Cu substitutional at the S site of freestanding single-layer 2H-WS2 by r²SCAN+rVV10 → favored charge state with the Fermi energy at the gap centre 0.00 e
gaseous NEtMe2⁺, doublet, cation of: ethyldimethylamine by ωB97X-D3(BJ) → lowest net charge of one CH3 group from Hirshfeld population analysis 0.13 e, max. signed Hirshfeld charge on one CH3 group 0.29 e, Hirshfeld group charge of CH2 0.19 e, Hirshfeld partial charge on nitrogen 0.10 e, lowest Hirshfeld spin population among the CH3 groups 0.06, max Hirshfeld ρ_spin on one CH3 group 0.12
amorphous HfO2 with 6.7 OH per nm², Cl atom (bonded to Mo, and to Hf of the surface; accepting an H bond from O) of intact adsorbed MoOCl4, coverage 0.84 per nm² by HSE06 ΔSCF on r²SCAN+rVV10 geometries (remark: not checked against measurements; one small patch, and a learned potential made the glass; at best metastable, as a reacted form is lower; a bond of the surface opens) → Cl 2p3/2 binding energy minus that of Cl bonded to Mo in gaseous MoOCl4 -2.53 eV
tetragonal Hf0.75Zr0.25O2 (P42/nmc), fully relaxed Hf24Zr8O64 supercell, one special quasi-random structure by r²SCAN+rVV10 → volume per cation 33.11 Å3
interstitial O near SiO2 on Si-strained Si0.75Ge0.25(110), 0.3 Å into the Si0.75Ge0.25 from interface 1, bonded to 2 Si at charge 0, Fermi level at the VBM of Si0.75Ge0.25, against O2 molecules by HSE (remark: one site in one model; not checked against measurements) → formation energy for a defect charge of 0 -3.87 eV
amorphous InGaZnO4 of low density (5.53 g/cm³), O atom (bonded to 1 In and 2 Ga at 1.84 to 2.26 Å), defect-free, quenched sample 1 by HSE06 on r²SCAN geometries (remark: such values missed their lab check; a learned potential made the glass) → ¹⁷O QCC (C_Q) 5.19 MHz
amorphous In-Ga-Zn oxide (In:Ga:Zn = 1:1:4), Zn atom (neighbours O at 1.93, 1.95, 2.01 and 2.19 Å; nearest metal Zn at 2.70 Å; 2.62 Å from the defect) at interstitial H (charge 0; as H on metal; nearest metals Zn at 1.8 Å, Zn at 2.0 Å, In at 2.4 Å, Zn at 2.6 Å and In at 3.0 Å) by HSE06 on r²SCAN geometries (remark: a learned potential made the glass; the structure isn't a minimum in HSE06; this form is never the stable one in HSE06) → s-orbital spin population in the atom's PAW sphere -0.003 electrons, atomic p spin population (PAW sphere) -0.003 electrons, net spin of d character in the atom's projector augmented-wave sphere 0.002 electrons
Al-doped Σ3 (112)[1-10] symmetric tilt grain boundary of fcc Rh, substitutional at Rh site, 5.65 solute atoms/nm² by LAK + Landauer transport (remark: the same calculation in r2SCAN missed its lab check on pure metals' clean boundaries; may not be converged) → additional specific resistance due to the solute 0.234 fΩ m², specific resistance 0.582 fΩ m², mean electron reflection probability 57.6 %, ballistic Landauer conductance per unit area 0.9901 ×10¹⁵ S/m²
amorphous In-Ga-Zn oxide (In:Ga:Zn = 2:1:1), In atom (neighbours O at 2.19, 2.20, 2.21, 2.21, 2.23 and 2.29 Å; nearest metal Zn at 3.25 Å; 3.28 Å from the defect) at interstitial H (charge 0; as H on metal; nearest metals Zn at 1.8 Å, Zn at 1.9 Å, In at 2.0 Å, Zn at 2.4 Å and Ga at 3.2 Å) by HSE06 on r²SCAN geometries (remark: a learned potential made the glass; this form is never the stable one in HSE06) → s-orbital spin population in the atom's PAW sphere -0.001 electrons, atomic p spin population (PAW sphere) -0.001 electrons, net spin of d character in the atom's projector augmented-wave sphere 0.001 electrons
MgO in Fm-3m, interstitial B, in the lowest form on its migration path by HSE (remark: not checked against measurements) → relaxation volume ΔV_rel of the -1 charge state, Fermi energy at the valence band edge 25.0 Å3, relaxation volume for q = -1, EF at the CBM 14.6 Å3
the reaction Ta(NH2)F4* → TaF4* + NH2* on N-terminated ε-TaN(10-11) by rev-vdW-DF2 (remark: this method missed its lab check; an earlier saddle may be higher) → activation energy from the adsorbed reactant 0.57 eV
monoclinic (P21/c) HfO2 with Ba on 3.12% of the cation sites and compensating vacancies on 1.56% of the O sites, clamped to the polar phase's (111) plane at +1% biaxial strain, in its own lowest orientation, one quasi-random Hf31BaO63 cell by r²SCAN+rVV10 → volume per cation 33.02 Å3, average in-plane stress (positive = tensile, negative = compressive) -5.6 GPa
a-InGaZnO (In:Ga:Zn = 1:4:1), H atom (neighbours Zn at 1.75 Å (which has 5 O), Ga at 2.13 Å (4 O); nearest O at 2.22 and 2.32 Å) with the most spin in its sphere at interstitial H (charge 0; as H on metal; nearest metals Zn at 1.7 Å, Ga at 2.1 Å, Ga at 2.6 Å, Ga at 2.7 Å and Ga at 3.1 Å) by HSE06 on r²SCAN geometries (remark: a learned potential made the glass; this form is never the stable one in HSE06) → ¹H isotropic hyperfine coupling constant 1062 MHz, principal ¹H hyperfine coupling constant of least magnitude 1060 MHz, second-strongest principal hyperfine coupling to the hydrogen-1 nucleus 1061 MHz, largest-magnitude principal value of the ¹H hyperfine tensor 1065 MHz
single Sn adatom on freestanding graphene with a trivacancy (V3) by HSE06+rVV10 on r²SCAN+rVV10 geometries (remark: the same calculation in r2SCAN+rVV10 missed its lab check) → E_sheet + E_free atom − E_sheet+atom at the most stable site 4.75 eV, transition-state energy relative to the isolated atom, for passage through the sheet -4.14 eV, energy at the global minimum site vs. adatom on the pristine sheet -4.30 eV, energy relative to an adatom on the pristine sheet at the transition state for passing through -3.69 eV
β-Si3N4(0001) with 6.0 NH2/nm² and 6.0 NH/nm², band of the antisymmetric Si-N stretch of N bonded to Hf and two Si (one mode per cell) at the reacting site after the step N-HfCl3* + NH3 → N-HfCl2(NH2)* + HCl (earlier: HfCl4 binds at N-H and loses Cl as HCl), cell area 1.5 nm² by r²SCAN+rVV10 (remark: such values missed their lab check in r2SCAN+rVV10; the product may have lower forms) → harmonic wavenumber 1065 cm^-1, harmonic frequency with H replaced by D 1064 cm^-1
bare RuAl (110) substrate, Hf atom (in Cl3Hf; bonded to 3 Cl, and to 2 Ru and Al of the surface) of reacted HfCl4 (split into Cl3Hf (on Al and Ru) and Cl (on Al and Ru)), θ = 1.00 nm⁻² by RPBE ΔSCF on r²SCAN+rVV10 geometries (remark: not checked against measurements; other products may be lower; less sure for a transition metal in a compound) → Hf 4f7/2 BE shift from Hf with 4 bonded Cl neighbors in HfCl4 vapor (WF of the adsorbate-free surface added) -3.88 eV
gas-phase reaction TiCl4 + H2 → TiHCl3 + HCl by transition-state theory on ωB97M-V//PBE0-D3(BJ) (remark: not checked against measurements) → log10 of the effective first-order rate constant in s⁻¹ for 100 Pa of coreactant at 200 °C -13.3, log10 of the effective first-order rate constant in s⁻¹ for 100 Pa of coreactant at 300 °C -10.1, log10 of the effective first-order rate constant in s⁻¹ for 100 Pa of coreactant at 400 °C -7.8
amorphous Ga-Zn-O with Ga:Zn = 1:2, O atom (neighbours Ga at 1.87 Å (which has 4 O), Zn at 1.91 Å (3 O), Zn at 1.96 Å (4 O); 2.8 Å from the defect) at an O vacancy (charge +1; the missing O was bonded to 4 Zn; nearest metals Zn at 1.8 Å, Zn at 2.0 Å, Zn at 2.1 Å, Ga at 2.9 Å and Zn at 3.0 Å) by LAK on r²SCAN geometries (remark: a learned potential made the glass; this form is never the stable one in HSE06) → s-orbital spin population in the atom's PAW sphere 0.004 electrons, atomic p spin population (PAW sphere) 0.044 electrons
a-InGaZnO (In:Ga:Zn = 2:1:3), O atom (bonded to 2 In and 2 Zn; 3.00 Å from the defect) at an O vacancy (charge +2; the missing O was bonded to 1 In, 1 Ga and 2 Zn; nearest metals Zn at 2.1 Å, Zn at 2.1 Å, In at 2.4 Å, Ga at 2.6 Å and In at 3.0 Å) by r²SCAN (remark: such values missed their lab check; a learned potential made the glass) → ¹⁷O QCC (C_Q) 2.80 MHz, η (EFG) 0.58
free-standing h-BN monolayer with one N vacancy and one O atom on its surface, defect relaxes to a structure with nonequivalent sides, one referred to as upper, at the TS for threading through by RPBE-D3(0) on r²SCAN+rVV10 geometries → total spin magnetic moment 1 Bohr magnetons
amorphous In-Ga-Zn oxide (In:Ga:Zn = 3:2:1), Ga atom (neighbours O at 1.82, 1.85 and 1.87 Å; nearest metal In at 3.01 Å; 1.54 Å from the defect) with the most spin in its sphere at an O vacancy (charge +1; the missing O was bonded to 3 In and 1 Ga; nearest metals Ga at 1.5 Å, In at 1.9 Å, In at 2.3 Å, In at 2.9 Å and Ga at 3.7 Å) by LAK on r²SCAN geometries (remark: not checked against measurements; a learned potential made the glass; the isotropic part lacks core polarization; this form is never the stable one in HSE06) → isotropic hyperfine parameter for ⁶⁹Ga 917 MHz, smallest-magnitude principal value of the ⁶⁹Ga hyperfine tensor 857 MHz, ⁶⁹Ga hyperfine coupling Ayy (intermediate-magnitude principal value) 861 MHz, gallium-69 principal hyperfine parameter A of largest magnitude 1034 MHz
InN, molybdenum interstitial defect (Mo_i) by DD-RSH-CAM (remark: the guest may have taken a host atom's site; this charge state isn't settled) → dNN(Mo–N) at q = +6 1.83 angstrom
polar orthorhombic (Pca21) ZrO2 with Ge on 6.25% of the cation sites, (001) film at 0% biaxial strain, one quasi-random Zr30Ge2O64 cell, single domain, axis 1 the long one and 3 along the polarization as counted from fluorite by GGA-PBEsol (remark: not checked against measurements) → elastic stiffness constant C44 76 GPa, elastic stiffness constant C55 61 GPa, elastic stiffness constant C66 99 GPa
free pair of neutral sodium and gold atoms, lowest electronic state located, positive if the negative end points away from Au by scalar-relativistic r²SCAN → dipole moment function μ(R) at R = 1.2 Å -0.01 D, dipole moment function μ(R) at R = 1.3 Å -2.12 D, dipole moment function μ(R) at R = 1.4 Å -4.19 D, dipole moment function μ(R) at R = 1.5 Å -4.69 D, dipole moment function μ(R) at R = 1.6 Å -4.97 D, dipole moment function μ(R) at R = 1.8 Å -5.31 D